Computed values

compound  space group  system  method  remark  result
titanium silicide TiSi  Pnma  stoichiometric composition  PBEsol + transition-state theory with r2SCAN vibrations  the same calculation in r2SCAN missed its lab check on diffusion in compounds; leaves out a mechanism that could be faster; a lower path may exist  Arrhenius activation energy of the b-axis net-transport diffusion coefficient (not the tracer one) of Ti at 300 °C 5.21 eV; log₁₀(D$_b$ / cm² s⁻¹) for net Ti transport at 100 °C (non-tracer) -70.4; log₁₀(D$_b$ / cm² s⁻¹) for net Ti transport at 300 °C (non-tracer) -45.8; log₁₀(D$_b$ / cm² s⁻¹) for net Ti transport at 400 °C (non-tracer) -39.0
Al$_2$Ti intermetallic  Cmmm  ideal stoichiometry, b axis longer than a axis  RPBE + transition-state theory with r2SCAN vibrations  the same calculation in r2SCAN missed its lab check on diffusion in compounds; a lower path may exist  Arrhenius activation energy of the c-axis mass-transport diffusion coefficient of Ti (not the tracer coefficient) at 300 °C 3.79 eV; log₁₀(D$_c$ / cm² s⁻¹) for net Ti transport at 100 °C (non-tracer) -51.4; log₁₀(D$_c$ / cm² s⁻¹) for net Ti transport at 300 °C (non-tracer) -33.5; log₁₀(D$_c$ / cm² s⁻¹) for net Ti transport at 400 °C (non-tracer) -28.6
titanium silicide TiSi$_2$  Fddd  0.2 at.% Si-rich, lattice parameters ordered a < b < c  PBEsol + transition-state theory with r2SCAN vibrations  the same calculation in r2SCAN missed its lab check on diffusion in compounds; leaves out a mechanism that could be faster; a lower path may exist  Arrhenius activation energy of the a-axis net-transport diffusion coefficient (not the tracer one) of Ti at 300 °C 4.48 eV; log10 of the mass-transport (non-tracer) diffusion coefficient of Ti along the a axis in cm²/s at 100 °C -63.0; log10 of the mass-transport (non-tracer) diffusion coefficient of Ti along the a axis in cm²/s at 300 °C -41.9; log10 of the mass-transport (non-tracer) diffusion coefficient of Ti along the a axis in cm²/s at 400 °C -36.1
Al$_3$Ti intermetallic  I4/mmm  D0_22 phase at stoichiometry  RPBE + transition-state theory with r2SCAN vibrations  the same calculation in r2SCAN missed its lab check on diffusion in compounds; a lower path may exist  Arrhenius activation energy of the c-axis mass-transport diffusion coefficient of Ti (not the tracer coefficient) at 300 °C 4.77 eV; log₁₀(D$_c$ / cm² s⁻¹) for net Ti transport at 100 °C (non-tracer) -62.9; log₁₀(D$_c$ / cm² s⁻¹) for net Ti transport at 300 °C (non-tracer) -40.5; log₁₀(D$_c$ / cm² s⁻¹) for net Ti transport at 400 °C (non-tracer) -34.3